Simulation summary

* GeAs2Te4 (R-3m, #166), -3.6% axial strain along [1-100] at fixed cross-section: rVV10 (remark: without LO-TO splitting) maximum zone-center phonon frequency (no LO-TO splitting) 187 cm-1
* LiClF6 (R-3, #148): PET-MAD-S 1.6 (machine-learned potential) (remark: doubtful: it relaxed to a cell whose proportions differ from the given one's by over 8%) c44 6.57 GPa, Poisson's ratio (Voigt–Reuss–Hill average) 0.279, longitudinal wave velocity of the polycrystalline aggregate 2.996 km s⁻¹, polycrystalline shear wave velocity 1.659 km s⁻¹, Debye temperature from elastic constants 232.2 K
* VIr3 (Pmmn, #59): HSE06 calculated band gap 0.00 eV
* CsHgBiBr3Cl3 (P1, #1): r²SCAN (remark: without LO-TO splitting) maximum zone-center phonon frequency (no LO-TO splitting) 244 cm-1